Computed values

Formula & Symmetry & System & Functional & Remark & Result \\
\hline
SnCaSrO$_{4}$ & Pmc2$_{1}$, orthorhombic & - & PBEsol & doubtful & harmonic mean of the directional hole effective masses 2.553 m₀ \\
beta-MoSi$_{2}$ & - & biaxially strained by +2.4% in the (10$\bar{1}$0) plane & PBEsol & - & lowest optical phonon frequency at Γ (imaginary shown as negative) 188.4 1/cm \\
ZnCu$_{2}$I$_{4}$ & I$\bar{4}$2m, tetragonal & - & PBEsol & without LO-TO splitting & maximum zone-center phonon frequency (no LO-TO splitting) 175 1/cm \\
ZnZr$_{2}$N & R$\bar{3}$m, rhombohedral & - & PET-OMat-S (machine-learned potential) & - & formation enthalpy -1.0 eV atom⁻¹ \\